zincite (zinc(II) oxide), N-Zn pair (N_O–Zn_i), charge +2, spin 1/2, about C1 symmetry, nucleus: Zn with 3 O at 1.95 to 1.97 Å and 1 N at 2.09 Å, 2.09 Å from the atom with the most spin by HSE06 (remark: the isotropic part lacks core polarization) => principal component of A(⁶⁷Zn) with the smallest absolute value 0.32 MHz, ⁶⁷Zn principal hyperfine coupling constant (intermediate in magnitude) -16.8 MHz, ⁶⁷Zn principal hyperfine coupling constant (largest in magnitude) -19.6 MHz
IGZO (P2/m, No. 10), Zn-Zn pair (Zn_Ga–Zn_Ga), Ga and Zn ordered in rows, charge +1, spin 3/2, about Cs symmetry, nucleus: Zn with 5 O at 1.96 to 2.07 Å, part of the defect, 2.0 Å from the atom with the most spin by HSE06 (remark: the isotropic part lacks core polarization) => principal component of A(⁶⁷Zn) with the smallest absolute value -12.4 MHz, ⁶⁷Zn principal hyperfine coupling constant (intermediate in magnitude) -12.9 MHz, ⁶⁷Zn principal hyperfine coupling constant (largest in magnitude) -13.3 MHz